compound  space group  system  theory  remark  specific surface energy [J m⁻²]
Hf6Zr2N  Fm-3m  (111) surface plane, 15.4 Å film  DFT (PBEsol)  -  1.9
ordered Cd0.5Zn0.5S  Cm  (010) surface plane, 9.8 Å film  r2SCAN meta-GGA  -  0.5
WAg  Cmme  (100) surface plane, 9.4 Å film  MACE-MPA-0 (machine-learned potential)  -  1.8
SrMg2As2  P-3m1  (10-11) surface plane, 13.5 Å film  HISS  doubtful: it includes the strain energy of another functional's geometry  0.5
CaIn2SnBi2  Pmc21  (110) surface plane, 4.2 Å film  r2SCAN meta-GGA  -  0.4
ordered Mg0.4Cd0.6S0.2Te0.8  R3m  (11-20) surface plane, 6.7 Å film  DFT (PBEsol)  -  0.3
Cu2CdSiS2Se2  Fmm2  (110) surface plane, 5.5 Å film  HSE06 hybrid DFT  -  0.4
Mg4LaIr2  P42/mnm  (100) surface, 4.2 Å film  vdW-DF-C09  doubtful: it includes the strain energy of another functional's geometry  1.5